Simulation summary

When rhombohedral Sc4Au3Ge(10-10) surface (R-3m, rhombohedral) (6.8 Å film) is calculated with r2SCAN, the mean distance to the closest neighbouring atom is 2.755 angstrom, the vertical distance between the film's topmost and bottommost nuclei is 5.511 angstrom and the minimum atomic pair distance r_min is 2.693 angstrom.
When cubic V2Al3(001) surface (P4_132, cubic) (11.6 Å film) is calculated with r²SCAN+D3(BJ)-ATM, the work function is 4.24 eV.
We ran LDA on the neutral point defect Ni_Al in rhombohedral PdNi3Ga3Al (R3, rhombohedral) (32-atom cell) and found that its electronic density of states near the Fermi level (within about 0.4 eV) is 0.502 states/eV per atom.
We ran r2SCAN on the point defect Sb_S (next to 3 Re) in rhombohedral TaRe3S4Te4 (R3m, rhombohedral) (1 in 16) and found that its ΔE_sub is 1.88 eV.
When a neutral N vacancy (next to 6 Ta) in Ta2WN3 (P-6m2) (24-atom cell) is calculated with MS-PBEl, the electronic density of states near the Fermi level (within about 0.4 eV) is 0.339 states/eV per atom.
When hexagonal Sc3MnAl3Si2(10-10) surface (P-62m, hexagonal) (22.8 Å film) is calculated with LDA (remark: not the ground state), the calculated VBM–CBM gap is 0.00 eV.
We ran LDA on the point defect Co_Si in hexagonal pentatitanium trisilicide (1 in 12) and found that its electronic density of states near the Fermi level (within about 0.4 eV) is 0.825 states/eV per atom.
When a neutral Ge-on-Sn antisite (2-fold site) in Sn2Ge2STe3 (Pm) (32-atom cell) is calculated with N12-SX, the calculated maximum bandgap in the neighbourhood of the Fermi energy is 0.830 eV and the calculated HOMO-LUMO gap is 0.830 eV.
When tetragonal HfPtPd2 (I4/mmm, tetragonal) is calculated with HSE06, the calculated VBM–CBM gap is 0.00 eV.
When tetragonal Li2TlCl3 (P-4m2, tetragonal) is calculated with LDA, the hole effective mass (harmonic mean over directions) is 1.450 m₀.
When tetragonal Sr3MnSnO7 (I4mm, tetragonal) is calculated with r²SCAN+rVV10 (remark: not the ground state), the electronic density of states near the Fermi level (within about 0.4 eV) is 0.287 states/eV per atom, the spin polarization near E_F is 16.66 % and the largest local spin magnetic moment μ_spin is 2.612 Bohr magnetons.
When the neutral point defect H_i in trigonal Zr6ZnSb2 (P31m, trigonal) (27-atom cell, from the pure elements) is calculated with PBEsol, the formation enthalpy is -0.88 eV.
We ran PBEsol on the point defect Fe_Cr in β-dichromium nitride (P-31m, trigonal) (5.56% Fe) and found that its length of lattice vector a is 4.708 angstrom, its cell length c is 4.368 angstrom, its average distance from the impurity site to the 3 nearest atoms is 1.901 angstrom and its change in cell volume per atom is -0.283 %.
When the (110) surface of Nb2MoCo (P4/mmm) (4.5 Å film) is calculated with r2SCAN, the electronic density of states near the Fermi level (within about 0.2 eV) is 0.841 states/eV per atom, the spin polarization near E_F is -15.95 % and the largest local spin magnetic moment μ_spin is 1.106 Bohr magnetons.
When tetragonal Ta3Nb5(110) surface (P4/mmm, tetragonal) (11.6 Å film) is calculated with PBEsol, the electronic density of states near the Fermi level (within about 0.2 eV) is 1.384 states/eV per atom.
When the point defect Se_O (next to 2 Ba and 4 Sr) in monoclinic BaSr4O5 (C2/m, monoclinic) (4% Se) is calculated with HSE06, the length of lattice vector a is 12.38 angstrom, the lattice parameter b is 3.734 angstrom, the cell length c is 9.178 angstrom, the average distance from the impurity site to the 6 nearest atoms is 2.896 angstrom and the change in cell volume per atom is 3.006 %.
When tetragonal lanthanum vanadate(100) surface (P4/nbm, tetragonal) (5.7 Å film) is calculated with LDA (remark: doubtful: it includes the strain energy of another functional's geometry), the surface formation energy is 0.68 J/m².
We ran PBEsol on Ca2CuAgCoO2S2 (I-4m2) and found that its calculated VBM–CBM gap is 0.00 eV.
We ran SevenNet-0 (machine-learned potential) on the point defect Ta_Ti (site 1 of 5) in trigonal titanium aluminide (P3m1, trigonal) (1 in 20) and found that its ΔE_sub is 0.23 eV.
When the neutral point defect V_Al in hexagonal Ta2PdAl3 (P6_3/mmc, hexagonal) (36-atom cell, from the pure elements) is calculated with PBEsol, the formation enthalpy is 2.82 eV.
We ran BEEF-vdW on the neutral point defect Rh_As (5-fold site) in tetragonal Ca2TiRh4As3 (P-4m2, tetragonal) (30-atom cell) and found that its electronic density of states near the Fermi level (within about 0.4 eV) is 0.618 states/eV per atom.
When the point defect Mn_Ge in cubic indium germanate (1 in 8) is calculated with optB88-vdW (remark: doubtful: it includes the strain energy of another functional's geometry), the ΔE_sub is -1.06 eV.
We ran r2SCAN on monoclinic SrAgTaS4 (P2_1/m, monoclinic) and found that its hole effective mass (harmonic mean over directions) is 1.371 m₀.
We ran PET-OMat-S (machine-learned potential) on the neutral point defect V_Zr in rhombohedral Zr3N (R-3c, rhombohedral) (32-atom cell, N-rich) and found that its formation enthalpy is 2.15 eV.
We ran r2SCAN on the point defect Si_Ge (next to 2 Ge and 8 Hf) in monoclinic Hf4MoGe3 (C2/c, monoclinic) (1 in 12) and found that its length of lattice vector a is 11.66 angstrom, its lattice parameter b is 10.40 angstrom, its cell length c is 5.265 angstrom, its average distance from the impurity site to the 10 nearest atoms is 2.715 angstrom and its change in cell volume per atom is -0.349 %.
When the (101) surface of Mg2Au3Bi (P4/mmm) (12.7 Å film) is calculated with r²SCAN+SOC, the electronic density of states near the Fermi level (within about 0.2 eV) is 0.417 states/eV per atom.
We ran PBEsol+DMFT on orthorhombic CaNiIn2(001) surface (Cmcm, orthorhombic) (3.8 Å film) and found that its largest lasting magnetic moment of any d shell in the paramagnetic regime is 0.087 Bohr magnetons, its maximum short-time (τ = 0) d-shell moment is 0.954 Bohr magnetons and its QP mass enhancement is 1.099.
When the (100) surface of InAl2NP2 (Imm2) (7.5 Å film) is calculated with PBEsol, the calculated minimum vertical band gap is 1.679 eV.
When a neutral Fe vacancy (site 1 of 3) in ScFeAl (Amm2) (36-atom cell, from the pure elements) is calculated with PBEsol, the formation enthalpy is 2.75 eV.
When a 2D sheet of trigonal La2GeI2 (P-3m1, trigonal) (3 layers) is calculated with r²SCAN+rVV10, the electron effective mass m* is 0.30 m₀.
When orthorhombic GeSiCSn(010) surface (Pmm2, orthorhombic) (13.2 Å film) is calculated with HSE06, the electronic density of states near the Fermi level (within about 0.2 eV) is 0.172 states/eV per atom.
When the (100) surface of Rh4Ni5 (I4/mmm) (7.7 Å film) is calculated with r2SCAN, the electronic density of states near the Fermi level (within about 0.2 eV) is 1.042 states/eV per atom, the spin polarization near E_F is -51.15 % and the largest local spin magnetic moment μ_spin is 1.190 Bohr magnetons.